* ZnHg4S2Te3 (R3m): PET-OMat-S (machine-learned potential) lowest optical phonon frequency at Γ (imaginary shown as negative) 17.36 cm^-1
* AgIn3As2S2 (P-4m2), at 4.5 GPa: MACE-MPA-0 (machine-learned potential) lowest optical phonon frequency at Γ (imaginary shown as negative) 34.88 cm^-1
* TlSbF6 (C2/m, #12), (001)-plane biaxial strain: +0.5%: DFT (PBEsol) lowest optical phonon frequency at Γ (imaginary shown as negative) 22.30 cm^-1, ε∞ (isotropic average) 2.255, n∞ (orientational average) 1.502
* RhPd5 (P4/mmm, #123), (100)-plane biaxial strain: -1%: DFT (PBEsol) lowest optical phonon frequency at Γ (imaginary shown as negative) 76.35 cm^-1
* K2HgSnSe4 (I-42m, #121), (001)-plane biaxial strain: -1.5%: DFT (PBEsol) lowest optical phonon frequency at Γ (imaginary shown as negative) 37.97 cm^-1
* ordered Mg0.2Zn0.8Se0.4Te0.6 (R3m, #160): DFT (PBEsol) lowest optical phonon frequency at Γ (imaginary shown as negative) 27.29 cm^-1
* GeC (P42/mnm): rev-vdW-DF2 lowest optical phonon frequency at Γ (imaginary shown as negative) 69.55 cm^-1
* ScHBr2 (P63/mmc, #194): r²SCAN+D3(BJ) lowest optical phonon frequency at Γ (imaginary shown as negative) 18.97 cm^-1
* Ca2CuSi (Amm2, #38): DFT (PBEsol) lowest optical phonon frequency at Γ (imaginary shown as negative) 95.74 cm^-1, EPC constant λ 0.236, conduction-electron mean free path at 300 K 8.719 nm
* LiH2I (P21/m, #11): SevenNet-0+D3(BJ) (machine-learned potential) (remark: doubtful) lowest optical phonon frequency at Γ (imaginary shown as negative) -239.3 cm^-1
* YCuZn5 (P4/mmm, #123): PET-OMat-S (machine-learned potential) lowest optical phonon frequency at Γ (imaginary shown as negative) 27.29 cm^-1
* HfMnAu4 (P4/mmm, #123): r2SCAN meta-GGA lowest optical phonon frequency at Γ (imaginary shown as negative) 56.78 cm^-1
* Cu5Ge (R32, #155), (0001)-plane biaxial strain: +1.6%: SevenNet-0 (machine-learned potential) lowest optical phonon frequency at Γ (imaginary shown as negative) 79.77 cm^-1
* Ge3C (P-3m1, #164): HSE12s lowest optical phonon frequency at Γ (imaginary shown as negative) 46.35 cm^-1
* ordered Mg0.5Cd0.25Zn0.25O (P3m1, #156): DFT (PBEsol) lowest optical phonon frequency at Γ (imaginary shown as negative) 54.04 cm^-1
* ordered AlSCl0.5Br0.5 (Cm, #8), (010)-plane biaxial strain: +2.4%: r²SCAN+D3(BJ) lowest optical phonon frequency at Γ (imaginary shown as negative) 51.65 cm^-1
* ordered Cs0.5RbNa1.5P (R-3m, #166): r2SCAN meta-GGA lowest optical phonon frequency at Γ (imaginary shown as negative) -30.95 cm^-1
* Y2FeZnC (P4/mmm), +3.6% uniaxial strain along [110]: DFT (PBEsol) lowest optical phonon frequency at Γ (imaginary shown as negative) 32.59 cm^-1
* ordered Ga0.5Al1.5AsBi (P3m1, #156): PET-MAD-S 1.6 (machine-learned potential) lowest optical phonon frequency at Γ (imaginary shown as negative) 34.92 cm^-1
* BaAg2Ge3 (P6/mmm): PET-OMat-S (machine-learned potential) lowest optical phonon frequency at Γ (imaginary shown as negative) 17.37 cm^-1
* CsI2 (C2/m, #12): r2SCAN meta-GGA lowest optical phonon frequency at Γ (imaginary shown as negative) 14.28 cm^-1, ε∞ (isotropic average) 4.059, n∞ (orientational average) 2.015
* TiNiIrSn (I-4m2, #119), lattice parameters set to TiIrRhSn values: HSE06 hybrid DFT (remark: doubtful: differences from other cells or methods may come from unequal k-meshes, smearings or other settings) lowest optical phonon frequency at Γ (imaginary shown as negative) 128.2 cm^-1
* HfSnO4 (P21/c): r2SCAN meta-GGA lowest optical phonon frequency at Γ (imaginary shown as negative) 90.81 cm^-1
* CaLaIn4 (Imm2, #44), uniaxial strain ε = -2% along [100]: r2SCAN meta-GGA lowest optical phonon frequency at Γ (imaginary shown as negative) 33.61 cm^-1